Simulation summary

Within r2SCAN+U, monoclinic Ba₂Fe₂SiO₇ in P2₁, #4 is found to have a bulk modulus of 88 GPa. Within DFT-LDA, orthorhombic MgRhCd in Cmcm, #63 is found to have a bulk modulus of 119 GPa. Within r2SCAN+rVV10, SrCaS2 in P4/mmm is found to have a bulk modulus of 58 GPa. rhombohedral V₂In₂N in R-3m, #166 was studied in r²SCAN, where its bulk modulus equals 113 GPa. Within r2SCAN+U, Cs2CuV2O8 in P21 is found to have a bulk modulus of 22 GPa. Within r²SCAN, tetragonal NaTi₂Ta₄Bi₂ in I4/mmm, #139 is found to have a bulk modulus of 79 GPa. monoclinic Ti₅Pt₂Cu₃In₃Sn₂ in Cm, #8 was studied in r²SCAN, where its bulk modulus equals 123 GPa. Within r²SCAN, Sc6WO12 in R-3 is found to have a bulk modulus of 181 GPa. tetragonal Pd₂GaSn₃ in I-42d, #122 was studied in r²SCAN, where its bulk modulus equals 91 GPa. Ag2GeTe2S in Cmc21 was studied in r2SCAN+rVV10, where its bulk modulus equals 49 GPa. tetragonal Ta₂WAu in P4/nmm, #129 was studied in r²SCAN, where its bulk modulus equals 229 GPa. Ga2Ge2O7 in P21/c was studied in r²SCAN, where its bulk modulus equals 118 GPa. trigonal Ca₄Ag₇Co₁₅Mn₆O₄₂ in P3, #143 was studied in r2SCAN+U+rVV10, where its bulk modulus equals 102 GPa. LaCu3Ga2Rh2O12 in Pn-3 was studied in r²SCAN, where its bulk modulus equals 227 GPa. tetragonal Ba₅BeB₂N₆ in I4/mmm, #139 was studied in r2SCAN+rVV10, where its bulk modulus equals 74 GPa. Within GGA-PBEsol, PbBiAlTiO6 in P42/m is found to have a bulk modulus of 70 GPa.